Compound  Space group  Method  Volume [Å³/atom]
Sc8CS3  R-3m  r2SCAN  20.0